First-principles data

Crystal & Symmetry & Functional & Remark & Result \\
\hline
PbIn2Te4 & #166 & r2SCAN+rVV10 & - & V/N 32.2 Å3/atom \\
AcNi & #194 & PBEsol with the coupling to phonons & - & linear specific heat coefficient 8.07 mJ/(mol K²) \\
MgAlSi & Pnma & DFT (r2SCAN) & - & calculated density 2.52 g/cm^3; formation energy ΔE_cp relative to the most competing phases 76 meV atom⁻¹; atomization energy per atom 3.35 eV atom⁻¹; D(E_F) 0.24 per eV per atom \\
BiSbI2 & #12 & hybrid DFT (HSE06) & - & theoretical E_g^dir 1.34 eV \\
Tl2HfF6 & #160 & DFT (r2SCAN) & - & clamped-ion dielectric permittivity ε(∞) 2.36; wavenumber of the lowest optical phonon at the Γ point -66 cm⁻¹; max. Gamma-point phonon frequency (incl. LO/TO splitting) 598 cm⁻¹ \\
CaBi & Fm-3m & DFT (r2SCAN) & - & formation energy -0.67 eV atom⁻¹ \\
CdGeSb2Br4 & P3m1 & a calculation of effective masses (r2SCAN on HSE06+D3's structure, without spin-orbit coupling) & or more & m_h* along the heaviest direction 50 m_e \\
CaCuI & #164 & rev-vdW-DF2 & - & magnetization M 0.00 μB/atom \\
Zn2Te3O8 & #15 & r2SCAN+rVV10 & - & magnetization M 0.00 μB/atom \\
ThTc2Si2 & I4/mmm & DFT (r2SCAN) & - & V/N 17.8 Å3/atom \\
CsAlH4 & #216 & DFT (r2SCAN) & - & V/N 21.3 Å3/atom \\
Rb4InP2I & #166 & r2SCAN+rVV10 & - & calculated density 3.28 g/cm^3; formation energy ΔE_cp relative to the most competing phases 97 meV atom⁻¹; atomization energy per atom 2.52 eV atom⁻¹ \\